Simulation summary

ZrSeTe (P3m1) was studied in rev-vdW-DF2, where its heat of formation equals -1.13 eV per atom. Within HSE12s, Mn3Co3Ni2 (Immm) is found to have a net spin moment of 2.24 μB/atom. LiCuSe (P63/mmc) was studied in DFT-r2SCAN, where its heat of formation equals -0.71 eV per atom. Within DFT-HSE06, SrMnZn3 (Pm-3m) (remark: not the ground state) is found to have a net spin moment of 0.00 μB/atom.